DFT results

Formula  Symmetry  Theory  Mean atomic volume [Å^3/atom]
SiCl₃  R3̄  HSE06+D3  31
Rh₂Pt₃Cu₂  R3m  PET-OMat-S (machine-learned potential)  14
Sn3S2Se4  P3m1  PET-MAD-S 1.6+D3(BJ) (machine-learned potential)  25
TaNb₂MoC₄  Cm  r2SCAN  11